Calculated properties

Within r²SCAN, Ba5Ga2Ge (I4/mcm) is found to have a states at the Fermi level of 0.47 per eV per atom. Within r²SCAN, NiCuAs6 (C2/m, monoclinic) is found to have a resistivity times mean free path along worst axis of 21.6 ×10⁻¹⁶ Ω m².